DFT results

formula  symmetry  theory  remark  electron effective mass m* [m_e]
Al5P3AsSb  R3m, No. 160  MS1  -  0.34
Po3Se4S2  P1, No. 1  HSE06+D3(BJ)  doubtful  0.19
Al3GaC2O2  Fmm2, No. 42  SCAN+rVV10  -  0.28
GeBiSe3  P-31m, No. 162  HSE06+D3(BJ)  -  0.13
La2ScAlO6  R-3  r2SCAN+rVV10  doubtful  2.04
PSe2S3F  P1  HSE06+D3(BJ)  -  0.64
BaSn3Te4  Pm-3m, No. 221  r²SCAN  -  0.14
RbLiCl2  P4/nmm, No. 129  DFT-LDA  -  0.42
Rb4Se3S  P3m1, No. 156  r²SCAN  -  0.63
In2Ga2STe3  P3m1, No. 156  r2SCAN+D4  -  0.13
CaAl2Si2O8  P-3  r²SCAN  -  0.47
NaLi2Ac3Sb3H3  R3, No. 146  AK13  -  0.34
Al5P2AsBi2  C2, No. 5  optB86b-vdW  doubtful  0.31
CsBi2F7  Cmmm  WC  -  0.56
RbAcS2  P6_3/mmc, No. 194  r²SCAN  -  0.65
Mg4HgSTe4  R3m, No. 160  r²SCAN  -  0.15
SrAl2SnO6  R3, No. 146  GGA-PBEsol  -  0.36
BAlPSb  R3m, No. 160  PBEsol+D3+SOC  -  0.32
LiAlSiO4  I-4, No. 82  SCAN+rVV10  -  0.49
Mg2SiGeAs4  I-4, No. 82  LMBJ  -  0.56
ZnGa2SnN4  I-42m, No. 121  DFT-LDA  -  0.10
LiCu2PSe4  I-42m, No. 121  r2SCAN+D4+SOC  -  0.85
Pb3Hg2ZnS6  P3m1, No. 156  r²SCAN  -  0.19
SnPbYI7  Cm, No. 8  r²SCAN  -  0.38
Na2InGaTe4  I-4, No. 82  AK13  -  1.51
Ag3ZrF7  Cm, No. 8  r²SCAN  -  0.69
Al4PAs2Sb  I-4, No. 82  r²SCAN  -  0.29
Li2NbPO6  R-3, No. 148  optPBE-vdW  -  1.52
LiVTe2  P6_3/mmc, No. 194  GGA-PBEsol  doubtful  0.76
Li2CaSi  F-43m, No. 216  GGA-PBEsol  doubtful: the gap is so narrow that the bands may be inverted  0.36
NaBaBi  F-43m, No. 216  vdW-DF-C09  -  0.15
YHSe2  Pmn2_1, No. 31  optB88-vdW  -  0.95